Computed values

With transition-state theory on CCSD(T)//PBE0-D3(BJ), we obtain for the gas-phase reaction SbH2Et → SbH + C2H6 (remark: not checked against measurements; the products need a change of spin) a decadic logarithm of k∞ in s⁻¹ at a temperature of 200 °C of -6.3, a decadic logarithm of k∞ in s⁻¹ at a temperature of 300 °C of -2.8 and a decadic logarithm of k∞ in s⁻¹ at a temperature of 400 °C of -0.3. With ωB97M-V without VV10//ωB97X-D3(BJ), we obtain for gaseous ZrCl3(OSiH3) (name: trichloro(siloxo)zirconium) a dipole moment of 2.12 D. With rev-vdW-DF2, we obtain for an ordered monolayer of the thiol C18H38S (R-SH → RS* + ½ H2, R = octadecyl) on bare Rh(111) surface (5.36 molecules/nm², 1 per cell) (remark: this kind of calculation missed its lab check; such changes were mostly too negative) a work function shift relative to the uncoated surface of -2.01 eV. Calculations on gaseous WO2(NEtMe)2⁻ (doublet, anion of: bis(ethylmethylamido)dioxotungsten) with ωB97X-D3(BJ) yield a center–ligand internuclear distance R(W–O) of 1.754 Å, a center–ligand internuclear distance R(W–N) of 2.031 Å, a θ(N–W–N) of 90 °, a smallest ∠(N–W–O) of 110 °, a largest angle subtended at W by N and O of 114 ° and a θ(O–W–O) of 117 °. Calculations on wz-GaN:Li,P with 8.33% Li and 8.33% P as percentages of all cation sites (0 GPa, Ga40Li4P4N48 quasirandom supercell, single configuration) with r2SCAN+rVV10 yield an average Bader charge of Ga of 1.66 e, an average Bader charge of Li of 0.87 e, an average Bader charge of P of 3.42 e and an average Bader charge of N of -1.74 e. Calculations on the recoil ejection of SiHF from the surface of Si0.5Ge0.5(100)-(2×1), with one H on each dimer atom, then modified (added HF: 0.8 per nm²) (kick along the outward normal to the group SiHF as a whole, which has 2 Si-Si bonds to the surface and whose Si lies 1.47 Å below the highest atom, 1.22 nm² cell at 0 K) with r2SCAN molecular dynamics (remark: not checked against measurements; the threshold for a recoil of one of its atoms alone could be quite different) yield a minimum recoil kinetic energy needed to escape the surface of 6.75 eV and a threshold recoil energy divided by the unrelaxed removal energy of 1.49. With r2SCAN+rVV10, we obtain for the silicon (110) surface, fully hydrogen-terminated with one H per top Si atom, after adsorbing 2.4 HCl per nm² (1.25 nm² supercell) (remark: a rebuilt layer, which a real surface needn't reach) a mean net atomic charge (Bader) of added H with 1 Si neighbors of -0.67 e and an average H–Si bond length of added H bonded to 1 Si of 1.487 Å. With RPBE, we obtain for ZrB2 in P6/mmm, no. 191 (AlB2-type, (10-10)[-12-10] shear, other stress components relaxed) (remark: the same calculation in r2SCAN missed its lab check) a theoretical shear strength at the first true-stress peak of 35.2 GPa. With rev-vdW-DF2, we obtain for Si-terminated CoSi2(111) with subsurface interstitial F (weakest-bound of 2 F_ads per cell (4.0 nm⁻²) taken to its lowest-energy site with depth between 2.58 and 5.16 Å, the rest remaining F_ads) (remark: a whole plane shifted sideways, so it may depend on the slab's size) a maximum displacement of a substrate atom due to all F atoms in the supercell of 0.64 Å and a host-lattice strain energy per cell due to all F atoms of 2.76 eV. Calculations on gaseous NHBr (name: bromohydridonitrogen) with binary-encounter-Bethe (BEB) theory on Hartree-Fock orbitals with an ωB97M-V threshold (remark: not checked against measurements) yield a Maxwell-averaged electron ionisation rate coefficient ⟨σv⟩ at Te = 2 eV of 1.4e-16 m³/s, a Maxwell-averaged electron ionisation rate coefficient ⟨σv⟩ at Te = 3 eV of 1.2e-15 m³/s, a Maxwell-averaged electron ionisation rate coefficient ⟨σv⟩ at Te = 5 eV of 8e-15 m³/s and a Maxwell-averaged electron ionisation rate coefficient ⟨σv⟩ at Te = 10 eV of 4.2e-14 m³/s. Calculations on the reaction Hf-O + H2O → Hf-OH + H-O of one molecule with one Hf-O bond in non-crystalline HfO2 (one representative bond of length 2.2 Å between the attacked Hf (bound to 6 O) and the departing O (bound to 4 Hf, at 99°, 102° and 105° to the bond)) with r2SCAN on r2SCAN+rVV10 geometries (remark: barely checked against measurements; a learned potential made the glass; other bonds change too; probably about 0.2 eV too low, to judge by coupled cluster on molecules; the search is unsure in glasses with a metal; the attacked bond doesn't fully break; a higher saddle may lie on the way) yield a transition-state energy relative to the gas-phase molecule and pristine glass of 1.99 eV. Calculations on an iron interstitial defect in zinc-blende GaAs (q = +1, 3 unpaired spins) with GGA-PBEsol yield a Fe-Ga bond length (2 nearest Ga atoms) of 2.55 Å, a 3rd shortest Fe–Ga interatomic distance of 2.56 Å, a Fe–Ga distance (4th nearest Ga atom) of 2.58 Å, a Fe-As bond length (2 nearest As atoms) of 2.73 Å, a 3rd shortest Fe–As interatomic distance of 2.75 Å and an iron–arsenic separation for the 4th to 6th closest neighbouring arsenic atoms of 2.93 Å. Calculations on L21 InZrCu2 (r2SCAN-optimized geometry) with r2SCAN + Boltzmann transport with a constant mean free path (remark: this method missed its lab check) yield a 295 K Hall concentration (unsigned, from the mean Hall coefficient) of 2.76 ×10²² cm⁻³ and a Hall-effect mobility at 295 K per nm of carrier mean free path of 1.73 cm2/V·s. Calculations on a copper interstitial defect in bixbyite In2O3 (q = +1, n_def = 1 × 10²⁰ cm⁻³, no scattering by free carriers) with HSE06 (partly with r2SCAN force constants) + T-matrix and Boltzmann transport (remark: the same calculation in r2SCAN missed its lab check on dopants that give free carriers; the defect's scattering is probably a little low) yield a reduction in lattice thermal conductivity at 300 K of 38 % and a defect-induced thermal resistivity at 300 K of 47 m K/kW. With one-shot HSE06 on r2SCAN+rVV10 orbitals and geometries, we obtain for a slab model of the tetragonal Hf0.5Zr0.5O2 (112) surface (P42/nmc, free-standing, 8 cation layers) (bare slab with cations ordered in alternating Hf and Zr planes, Miller indices for a 3.6 × 3.6 × 5.2 Å cell) (remark: not checked against measurements) a total energy of the corresponding bulk phase relative to the bulk m-phase (P21/c) of 125.9 meV per cation. Calculations on a free-standing 1.17 nm thick (001) film of MoSi2 in I4/mmm (9 atomic layers, both faces Si-terminated and cut 1.29 Å above the next Mo layer, 300 K, current along [110]) with r2SCAN meta-GGA (remark: not checked against measurements) yield a ballistic conductance per unit width for a Fermi level shift of -0.2 eV of 6.19 G₀/nm, a ballistic conductance per unit width for a Fermi level shift of -0.1 eV of 3.38 G₀/nm, a ballistic conductance per unit width for a Fermi level shift of +0.1 eV of 4.61 G₀/nm and a ballistic conductance per unit width for a Fermi level shift of +0.2 eV of 5.29 G₀/nm.